With rSCAN, we obtain for Ga<sub>3</sub>LaRh (space group I4mm) an average DOS within approximately ±0.2 eV of the Fermi level of 0.565 states/eV per atom. With GGA-PBE, we obtain for CuMo (space group R-3m) an average DOS within approximately ±0.2 eV of the Fermi level of 0.714 states/eV per atom and an average Fermi velocity of 5.970 10⁵ m/s. With PBEsol+D3(BJ), we obtain for AuF<sub>6</sub>O<sub>2</sub> (space group P-1) (-1% uniaxial strain parallel to [100]) (remark: doubtful: the average over energy may be far from the value at the Fermi level itself, and can even change the other way) an average DOS within approximately ±0.2 eV of the Fermi level of 0.925 states/eV per atom. Calculations on cubic ordered MnHg$_{0.5}$Cd$_{0.5}$ (space group Fm-3m) with GGA-PBE yield an average DOS within approximately ±0.2 eV of the Fermi level of 0.575 states/eV per atom, an average Fermi velocity of 4.112 10⁵ m/s and a largest atomic spin magnetic moment of 3.766 μB. Calculations on CoCu (space group I41/amd) with r²SCAN yield an average DOS within approximately ±0.2 eV of the Fermi level of 0.700 states/eV per atom, an average Fermi velocity of 3.628 10⁵ m/s, a spin polarisation near the Fermi level of -62.08 % and a largest atomic spin magnetic moment of 1.950 μB. With GGA-PBEsol, we obtain for Co<sub>4</sub>NbTa (space group F-43m) (moments aligned ferromagnetically) an average DOS within approximately ±0.2 eV of the Fermi level of 1.538 states/eV per atom, a largest atomic spin magnetic moment of 0.002 μB and a spin polarisation near the Fermi level of -1.12 %. With GGA-PBEsol, we obtain for O<sub>6</sub>PbTi<sub>2</sub>Zr (space group P4/mmm) an average DOS within approximately ±0.2 eV of the Fermi level of 0.706 states/eV per atom, a spin polarisation near the Fermi level of 10.07 % and a largest atomic spin magnetic moment of 0.140 μB. With GGA-PBEsol, we obtain for Ag<sub>4</sub>Li<sub>2</sub>PbZn (space group R-3m) (-3.6% isotropic strain within the (0001) plane) an average DOS within approximately ±0.2 eV of the Fermi level of 0.291 states/eV per atom. Calculations on Al (space group Im-3m) with LDA (VWN) yield an average DOS within approximately ±0.2 eV of the Fermi level of 0.437 states/eV per atom. With RPBE, we obtain for Co<sub>2</sub>Ni<sub>2</sub>Si<sub>3</sub>V (space group Pm) an average DOS within approximately ±0.2 eV of the Fermi level of 0.534 states/eV per atom. With GGA-PBEsol, we obtain for a sheet of S<sub>2</sub>TaTe<sub>2</sub>Ti an average DOS within approximately ±0.2 eV of the Fermi level of 0.593 states/eV per atom. With optB86b-vdW, we obtain for AgCuIn<sub>2</sub> (space group Pmmm) an average DOS within approximately ±0.2 eV of the Fermi level of 0.304 states/eV per atom and an average Fermi velocity of 10.51 10⁵ m/s. Calculations on Al<sub>2</sub>CuIr (space group P4/mmm) with GGA-PBEsol yield an average DOS within approximately ±0.2 eV of the Fermi level of 0.374 states/eV per atom, an average Fermi velocity of 6.779 10⁵ m/s, a G<sub>H</sub> of 49.97 GPa, a VRH Young's modulus of 137.7 GPa, a C<sub>11</sub> of 309.5 GPa and a C<sub>12</sub> of 82.80 GPa. With r²SCAN, we obtain for Hf<sub>2</sub>NbSc (space group Pmm2) an average DOS within approximately ±0.2 eV of the Fermi level of 0.795 states/eV per atom and an average Fermi velocity of 3.282 10⁵ m/s. With GGA-PBE, we obtain for AlAs<sub>3</sub>Mn<sub>2</sub> (space group P-6m2) (under an applied pressure of 6 GPa) (remark: doubtful: the run may have ended in a false, metastable or unconverged electronic or spin state) an average DOS within approximately ±0.2 eV of the Fermi level of 0.823 states/eV per atom, a spin polarisation near the Fermi level of -40.31 % and a largest atomic spin magnetic moment of 2.482 μB. Calculations on TiMo3C4 (space group C2/m) (-1% biaxial strain in the (001) plane) with GGA-PBEsol yield an average DOS within approximately ±0.2 eV of the Fermi level of 0.445 states/eV per atom, a strain energy per atom of 4.753 meV atom⁻¹ and a ⟨σ<sub>∥</sub>⟩ (tension positive) of -7.305 GPa. With GGA-PBE, we obtain for CoCu<sub>3</sub>Ni<sub>2</sub> (space group Pmmm) (-3% uniaxial strain parallel to [010]) an average DOS within approximately ±0.2 eV of the Fermi level of 0.804 states/eV per atom, a spin polarisation near the Fermi level of -57.63 %, a largest atomic spin magnetic moment of 1.735 μB, a strain energy per atom of 3.242 meV atom⁻¹ and a uniaxial stress σ (positive in tension) of -2.884 GPa. Calculations on a sheet of TaMoSe4 with r²SCAN yield an average DOS within approximately ±0.2 eV of the Fermi level of 0.471 states/eV per atom. Calculations on Cu<sub>2</sub>InSb (space group P-6m2) with vdW-DF-cx yield an average DOS within approximately ±0.2 eV of the Fermi level of 0.306 states/eV per atom and an average Fermi velocity of 10.02 10⁵ m/s. Calculations on B2 CoAl (space group Pm-3m) (on the lattice of CoFe) with PW91 yield an average DOS within approximately ±0.2 eV of the Fermi level of 0.435 states/eV per atom, an average Fermi velocity of 3.106 10⁵ m/s and a largest atomic spin magnetic moment of 0.000 μB. Calculations on CGeSi<sub>3</sub> (space group Cm) (+3% biaxial strain in (001), no Poisson relaxation) with GFN1-xTB (tight binding) yield an average DOS within approximately ±0.2 eV of the Fermi level of 0.045 states/eV per atom. Calculations on Nb (space group Im-3m) (under an applied pressure of 8 GPa) with LAK yield an average DOS within approximately ±0.2 eV of the Fermi level of 1.450 states/eV per atom and an average Fermi velocity of 5.768 10⁵ m/s. Calculations on Al<sub>3</sub>Ru<sub>2</sub>Ti<sub>3</sub> (space group Pmm2) with GGA-PBEsol yield an average DOS within approximately ±0.2 eV of the Fermi level of 0.840 states/eV per atom and a spin polarisation near the Fermi level of -2.12 %. With WC, we obtain for Cd5S3Se2 (space group R-3m) (remark: doubtful) an average DOS within approximately ±0.2 eV of the Fermi level of 0.108 states/eV per atom. Calculations on a sheet of ZrMoSe4 with GGA-PBEsol yield an average DOS within approximately ±0.2 eV of the Fermi level of 0.568 states/eV per atom. With r²SCAN, we obtain for C<sub>3</sub>HfMoTa (space group P3m1) (under +4.5% shear between [1-100] and [11-20]) an average DOS within approximately ±0.2 eV of the Fermi level of 0.379 states/eV per atom, a strain energy per atom of 14.42 meV atom⁻¹ and a τ of 9.020 GPa. With WC, we obtain for C<sub>2</sub>MoSi (space group P3m1) (+2% isotropic strain within the (10-10) plane) (remark: doubtful: the average over energy may be far from the value at the Fermi level itself, and can even change the other way) an average DOS within approximately ±0.2 eV of the Fermi level of 0.313 states/eV per atom. With GGA-PBEsol, we obtain for Co<sub>3</sub>Pd (space group Imm2) an average DOS within approximately ±0.2 eV of the Fermi level of 0.904 states/eV per atom, an average Fermi velocity of 3.328 10⁵ m/s, a spin polarisation near the Fermi level of -69.23 % and a largest atomic spin magnetic moment of 1.737 μB. Calculations on Cl<sub>2</sub>Sb<sub>2</sub>WZr (space group P-6m2) with LDA (VWN) yield an average DOS within approximately ±0.2 eV of the Fermi level of 0.477 states/eV per atom. Calculations on MoW<sub>2</sub> (space group P-3m1) with revPBE yield an average DOS within approximately ±0.2 eV of the Fermi level of 0.495 states/eV per atom and an average Fermi velocity of 7.902 10⁵ m/s. Calculations on Se<sub>4</sub>VW (space group P-6m2) (-2.25% uniaxial strain parallel to [1-100]) with vdW-DF-cx yield an average DOS within approximately ±0.2 eV of the Fermi level of 0.257 states/eV per atom, a spin polarisation near the Fermi level of -26.35 % and a largest atomic spin magnetic moment of 0.935 μB. Calculations on Ca<sub>2</sub>Cl<sub>3</sub>PSn (space group P4/mmm) (at the lattice parameters of Ca<sub>2</sub>SnPBr<sub>3</sub>) with r²SCAN (remark: doubtful: the k-mesh, or the interpolation on it, may be too coarse) yield an average DOS within approximately ±0.2 eV of the Fermi level of 0.069 states/eV per atom.